DFT results

Q: What does r2SCAN give for La2MnTiS6 (P21/c) (remark: without LO-TO splitting)?
A: The highest Γ-point phonon frequency is 347 1/cm.

Q: What does r2SCAN give for Ba3P6O6N8 (P-3) (remark: without LO-TO splitting)?
A: The highest Γ-point phonon frequency is 1228 1/cm.